{"formula": "Ca2PtAu", "sg": "Fm-3m", "case": "neutral missing platinum atom, 32-atom supercell, elemental reference states", "xc": "DFT-HSE06", "remark": "doubtful: it includes the strain energy of another functional's geometry", "formation energy E_f [eV]": 1.6}
{"formula": "FeCo5Ni12", "sg": "Cmmm", "case": "neutral antisite iron on the cobalt sublattice (site 2 of 3), 36-atom supercell, elemental reference states", "xc": "DFT-PBEsol", "formation energy E_f [eV]": -0.2}
{"formula": "Ru2IrSi3", "sg": "P4/mmm", "case": "neutral missing iridium atom, 24-atom supercell, elemental reference states", "xc": "DFT-r2SCAN", "formation energy E_f [eV]": 0.2}
{"formula": "Na2SrSnI6", "sg": "R3", "case": "neutral Na vacancy (site 1 of 2), 40-atom cell, from the pure elements", "xc": "BEEF-vdW", "remark": "doubtful: it includes the strain energy of another functional's geometry", "formation energy E_f [eV]": 3.1}
{"formula": "Sc2CuGa2", "sg": "P4/mbm", "case": "neutral antisite gallium on the scandium sublattice, 30-atom supercell, elemental reference states", "xc": "r2SCAN+rVV10", "formation energy E_f [eV]": 1.7}
{"formula": "TiNb2Ru6Al3", "sg": "I4/mmm", "case": "neutral antisite ruthenium on the niobium sublattice, 24-atom supercell, elemental reference states", "xc": "SevenNet-0 (machine-learned potential)", "formation energy E_f [eV]": 1.8}
{"formula": "Mn3Pt5", "sg": "P2/m", "case": "neutral missing platinum atom (site 4 of 4), supercell of 32 atoms, under manganese-rich conditions", "xc": "DFT-PBEsol", "formation energy E_f [eV]": 1.7}
{"formula": "La6CuSe5", "sg": "C2/m", "case": "neutral missing lanthanum atom (site 2 of 2), 36-atom supercell, elemental reference states", "xc": "DFT-HSE06", "remark": "doubtful: it includes the strain energy of another functional's geometry", "formation energy E_f [eV]": 2.7}
{"formula": "ordered Sn0.5Ge0.5Te", "sg": "C2", "case": "neutral missing germanium atom (site 2 of 3), 36-atom supercell, elemental reference states", "xc": "vdW-DF-C09", "remark": "doubtful: it includes the strain energy of another functional's geometry", "formation energy E_f [eV]": 0.8}
{"formula": "Ta4CoP", "sg": "I422", "case": "neutral antisite cobalt on the phosphorus sublattice, 24-atom supercell, elemental reference states", "xc": "DFT-PBEsol", "formation energy E_f [eV]": 2.2}
{"formula": "Cr4GeSe8", "sg": "F-43m", "case": "neutral antisite germanium on the selenium sublattice (3-fold site), 26-atom supercell, elemental reference states", "xc": "DFT-PBEsol", "formation energy E_f [eV]": 2.2}
{"formula": "Ni2AuInSb", "sg": "P3m1", "case": "neutral missing antimony atom, 45-atom supercell, elemental reference states", "xc": "BLYP", "remark": "doubtful: it includes the strain energy of another functional's geometry", "formation energy E_f [eV]": 0.2}
{"formula": "InGa5P4As2", "sg": "C222", "case": "neutral antisite phosphorus on the gallium sublattice (site 2 of 3), 24-atom supercell, elemental reference states", "xc": "DFT (LDA)", "remark": "doubtful: it includes the strain energy of another functional's geometry", "formation energy E_f [eV]": 2.4}
{"formula": "SrZnGa", "sg": "Imm2", "case": "neutral interstitial argon, 24-atom supercell, elemental reference states", "xc": "DFT-PBEsol", "formation energy E_f [eV]": 3.6}
{"formula": "SrPdAg4", "sg": "F-43m", "case": "neutral Ag-on-Pd antisite, 24-atom cell, from the pure elements", "xc": "DFT-HSE06", "remark": "doubtful: it includes the strain energy of another functional's geometry", "formation energy E_f [eV]": 0.3}
{"formula": "Mg9LaRh3", "sg": "P-1", "case": "neutral missing magnesium atom (next to 1 La, 6 Mg and 3 Rh), 26-atom supercell, elemental reference states", "xc": "MACE-MPA-0 (machine-learned potential)", "formation energy E_f [eV]": 0.8}
{"formula": "ScAgCuAl", "sg": "F-43m", "case": "neutral Ag-on-Al antisite, 32-atom cell, from the pure elements", "xc": "DFT-r2SCAN", "formation energy E_f [eV]": 0.9}
{"formula": "SrAcFeO4", "sg": "I4mm", "case": "neutral interstitial hydrogen, 35-atom supercell, elemental reference states", "xc": "DFT-PBEsol", "remark": "doubtful", "formation energy E_f [eV]": 0.6}
{"formula": "HfZrAg", "sg": "P4/nmm", "case": "neutral interstitial oxygen, 24-atom supercell, elemental reference states", "xc": "DFT-PBEsol", "formation energy E_f [eV]": -5.7}
{"formula": "Ca2Pt7ZnP3", "sg": "I-4m2", "case": "neutral Pt vacancy (site 1 of 4), 26-atom cell, from the pure elements", "xc": "DFT-PBEsol", "formation energy E_f [eV]": 1.6}
{"formula": "Cr2FeGaN", "sg": "P4/mmm", "case": "neutral antisite iron on the chromium sublattice, 30-atom supercell, elemental reference states", "xc": "DFT-r2SCAN", "remark": "doubtful: the cell may not be fully relaxed", "formation energy E_f [eV]": 0.3}
{"formula": "Rb2LaBiSe4", "sg": "P2/m", "case": "neutral missing rubidium atom (site 2 of 2), 32-atom supercell, elemental reference states", "xc": "DFT-HSE06", "remark": "doubtful: it includes the strain energy of another functional's geometry", "formation energy E_f [eV]": 3.6}
{"formula": "Sc2Rh3Ga", "sg": "P-3m1", "case": "neutral missing scandium atom (site 1 of 3), 36-atom supercell, elemental reference states", "xc": "DFT-HSE06", "remark": "doubtful: it includes the strain energy of another functional's geometry", "formation energy E_f [eV]": 4.0}
{"formula": "Y4ZnN3", "sg": "P63/mmc", "case": "neutral N vacancy (site 1 of 2), 48-atom cell, from the pure elements", "xc": "DFT-PBEsol", "formation energy E_f [eV]": 3.8}
{"formula": "Y3Ru3Zn8", "sg": "C2/m", "case": "neutral missing yttrium atom (12-fold site), 28-atom supercell, elemental reference states", "xc": "PET-MAD-S 1.6 (machine-learned potential)", "formation energy E_f [eV]": 2.8}
{"formula": "In3Ga4AsSb6", "sg": "P1", "case": "neutral Ga-on-In antisite (site 3 of 3), 28-atom cell, from the pure elements", "xc": "N12", "formation energy E_f [eV]": -0.2}
{"formula": "Ta2WMo2", "sg": "Fmm2", "case": "neutral Mo vacancy (8-fold site), 35-atom cell, from the pure elements", "xc": "BEEF-vdW", "remark": "doubtful: it includes the strain energy of another functional's geometry", "formation energy E_f [eV]": 3.9}
{"formula": "Ti5Al2CN2", "sg": "R-3m", "case": "neutral C vacancy, 40-atom cell, from the pure elements", "xc": "DFT-r2SCAN", "formation energy E_f [eV]": 3.2}
{"formula": "ordered In0.25Ga0.75As", "sg": "Pmm2", "case": "neutral antisite arsenic on the gallium sublattice (site 1 of 2), 32-atom supercell, elemental reference states", "xc": "DFT-r2SCAN", "formation energy E_f [eV]": 2.3}
{"formula": "Ti3RuCu2", "sg": "P4/mmm", "case": "neutral missing titanium atom (next to 4 Cu and 4 Ru), 24-atom supercell, elemental reference states", "xc": "DFT-PBEsol", "formation energy E_f [eV]": 2.5}
{"formula": "MgSc6SnN8", "sg": "P-42m", "case": "neutral N vacancy (next to 3 Sc and 1 Sn), 32-atom cell, from the pure elements", "xc": "DFT-r2SCAN", "formation energy E_f [eV]": 3.0}
{"formula": "CaZrIr2", "sg": "P4/mmm", "case": "neutral antisite zirconium on the iridium sublattice, 32-atom supercell, elemental reference states", "xc": "DFT-PBEsol", "formation energy E_f [eV]": 2.4}